V_O–2H complex near the interface of a-HfO₂ on a-InGa₃Zn₂O₈, 0.7 Å deep in a-InGa₃Zn₂O₈, measured from interface 1; HSE (remark: one site in one model; a metastable level; the passivant doesn't stay bonded at the defect; this method missed its lab check); (+3/+2) charge transition level above the a-InGa₃Zn₂O₈ VBM: 1.44 eV
W on Ga's site near the interface of amorphous Al2O3 on amorphous InGa3Zn2O8, 0.6 Å into the amorphous InGa3Zn2O8 from interface 1, at a site bonded to 4 O; r²SCAN (remark: one site in one model; one charge is only metastable; the glass itself may hold the carrier; includes a wider rearrangement of the stack; a lower state of another sort isn't counted; not converged with the cell's size); (+3/+2) charge transition level above the a-InGa₃Zn₂O₈ VBM: 2.66 eV; (+3/+1) charge transition level above the a-InGa₃Zn₂O₈ VBM: 2.42 eV